Computed values

| Formula | Symmetry | System | Functional | Remark | Result |
|---|---|---|---|---|---|
| CsCl-type CdO | - | p-type conduction | HSE06 + spin-orbit coupling | - | peak relaxation-time-normalized power factor at 300 K 19 ×10¹⁰ W/(m K² s); peak relaxation-time-normalized power factor at 600 K 45 ×10¹⁰ W/(m K² s); peak relaxation-time-normalized power factor at 900 K 55 ×10¹⁰ W/(m K² s) |
| K2Au2P2Se6 | C2/m, #12 | conduction-band electrons | HSE06 + spin-orbit coupling | - | peak relaxation-time-normalized power factor at 300 K 5.8 ×10¹⁰ W/(m K² s); peak relaxation-time-normalized power factor at 600 K 17 ×10¹⁰ W/(m K² s); peak relaxation-time-normalized power factor at 900 K 31 ×10¹⁰ W/(m K² s) |
| SrZrSiO5 | C2/c, #15 | conduction-band electrons | r2SCAN + spin-orbit coupling | - | peak relaxation-time-normalized power factor at 300 K 5.5 ×10¹⁰ W/(m K² s); peak relaxation-time-normalized power factor at 600 K 15 ×10¹⁰ W/(m K² s); peak relaxation-time-normalized power factor at 900 K 22 ×10¹⁰ W/(m K² s) |
| SrAgSeF | P4/nmm, #129 | p-type conduction | HSE06 + spin-orbit coupling | - | maximum PF/τ at 300 K with a Seebeck coefficient of at least 100 μV/K in magnitude 6.3 ×10¹⁰ W/(m K² s) |
| Ag2SnTe3 | Cmc2_1, #36 | conduction-band electrons | HSE06 + spin-orbit coupling | - | peak relaxation-time-normalized power factor at 300 K 7.3 ×10¹⁰ W/(m K² s); peak relaxation-time-normalized power factor at 600 K 17 ×10¹⁰ W/(m K² s); peak relaxation-time-normalized power factor at 900 K 23 ×10¹⁰ W/(m K² s) |
| CuInTeS | I2_12_12_1, #24 | conduction-band electrons | r2SCAN + spin-orbit coupling | The undoped crystal's own electrons and holes change the coefficient by 10 μV/K or more up to 10¹⁸ per cm³ at 600 K and up to 10¹⁹ at 900 K, and the second set's often at heavier doping and lower temperature too. Those values hang on the gap, and on giving electrons and holes the same relaxation time. r2SCAN usually makes a gap too narrow. HSE06 gives these bands a gap of 0.71 eV | maximum PF/τ at 300 K with a Seebeck coefficient of at least 100 μV/K in magnitude 0.80 ×10¹⁰ W/(m K² s); maximum PF/τ at 600 K with a Seebeck coefficient of at least 100 μV/K in magnitude 2.6 ×10¹⁰ W/(m K² s) |
| PdGeS | Pca2_1, #29 | conduction-band electrons | r2SCAN + spin-orbit coupling | The undoped crystal's own electrons and holes change the coefficient by 10 μV/K or more up to 10¹⁹ per cm³ at 600 K and up to 10²⁰ at 900 K, and the second set's often at heavier doping and lower temperature too. Those values hang on the gap, and on giving electrons and holes the same relaxation time. r2SCAN usually makes a gap too narrow. HSE06 gives these bands a gap of 0.46 eV | maximum PF/τ at 300 K with a Seebeck coefficient of at least 100 μV/K in magnitude 6.5 ×10¹⁰ W/(m K² s); maximum PF/τ at 600 K with a Seebeck coefficient of at least 100 μV/K in magnitude 24 ×10¹⁰ W/(m K² s) |
| Pb2CdO2Cl2 | C2/m | holes | HSE06 + spin-orbit coupling | - | peak relaxation-time-normalized power factor at 300 K 7.4 ×10¹⁰ W/(m K² s); peak relaxation-time-normalized power factor at 600 K 18 ×10¹⁰ W/(m K² s); peak relaxation-time-normalized power factor at 900 K 25 ×10¹⁰ W/(m K² s) |
| ordered Hg0.4Cd0.4Zn0.2Te | I-4m2, #119 | p-type conduction | HSE06 + spin-orbit coupling | - | peak relaxation-time-normalized power factor at 300 K 4.3 ×10¹⁰ W/(m K² s); peak relaxation-time-normalized power factor at 600 K 11 ×10¹⁰ W/(m K² s); peak relaxation-time-normalized power factor at 900 K 20 ×10¹⁰ W/(m K² s) |
| Cd3BeSe4 | P-43m | holes | HSE06 + spin-orbit coupling | - | maximum PF/τ at 300 K with a Seebeck coefficient of at least 100 μV/K in magnitude 9.8 ×10¹⁰ W/(m K² s) |
| Sc2Te3 | Fddd, #70 | p-type conduction | HSE06 + spin-orbit coupling | - | peak relaxation-time-normalized power factor at 300 K 3.7 ×10¹⁰ W/(m K² s); peak relaxation-time-normalized power factor at 600 K 9.7 ×10¹⁰ W/(m K² s); peak relaxation-time-normalized power factor at 900 K 17 ×10¹⁰ W/(m K² s) |
| AgGa2AsSe2 | I-4m2, #119 | conduction-band electrons | HSE06 + spin-orbit coupling | - | peak relaxation-time-normalized power factor at 300 K 1.2 ×10¹⁰ W/(m K² s); peak relaxation-time-normalized power factor at 600 K 3.4 ×10¹⁰ W/(m K² s); peak relaxation-time-normalized power factor at 900 K 7.1 ×10¹⁰ W/(m K² s) |
| BaZn(CO3)2 | R-3, #148 | p-type conduction | HSE06 + spin-orbit coupling | The holes are so heavy that they may hop rather than move in bands, which the calculation assumes | peak relaxation-time-normalized power factor at 300 K 16 ×10¹⁰ W/(m K² s); peak relaxation-time-normalized power factor at 600 K 17 ×10¹⁰ W/(m K² s); peak relaxation-time-normalized power factor at 900 K 16 ×10¹⁰ W/(m K² s) |
| KNaMoO2F4 | P4/nmm, #129 | conduction-band electrons | r2SCAN + spin-orbit coupling | The electrons are so heavy that they may hop rather than move in bands, which the calculation assumes | peak relaxation-time-normalized power factor at 300 K 7.0 ×10¹⁰ W/(m K² s); peak relaxation-time-normalized power factor at 600 K 5.4 ×10¹⁰ W/(m K² s); peak relaxation-time-normalized power factor at 900 K 4.0 ×10¹⁰ W/(m K² s) |
| LaY7O12 | C2/c | electrons | r2SCAN + spin-orbit coupling | - | peak relaxation-time-normalized power factor at 300 K 3.0 ×10¹⁰ W/(m K² s); peak relaxation-time-normalized power factor at 600 K 7.1 ×10¹⁰ W/(m K² s); peak relaxation-time-normalized power factor at 900 K 10 ×10¹⁰ W/(m K² s) |
| Na3Ga(HPO4)(PO4)(OH) | C2/m, #12 | p-type conduction | HSE06 + spin-orbit coupling | The holes are so heavy that they may hop rather than move in bands, which the calculation assumes | peak relaxation-time-normalized power factor at 300 K 1.4 ×10¹⁰ W/(m K² s); peak relaxation-time-normalized power factor at 600 K 1.2 ×10¹⁰ W/(m K² s); peak relaxation-time-normalized power factor at 900 K 1.6 ×10¹⁰ W/(m K² s) |